First-principles data

r2SCAN+rVV10 gives a wurtzite Al0.67Sc0.33N(0001) film sandwiched between two Al(111) electrodes under short-circuit boundary conditions (8 cation planes thick, ordered alloy with zigzag chains of the rarer cation, fcc Al strained to fit the film, abrupt single-domain model, polarized from bottom to top, with one N vacancy in the outermost layer at the bottom interface, one per 55 Å², neutral cell) (remark: not checked against measurements; an electrode reconstructed) a d(vacancy–nearest Sc) after relaxation of 2.16 Å, a d(vacancy–nearest N) after relaxation of 2.92 Å and a d(vacancy–nearest Al) after relaxation of 1.77 Å.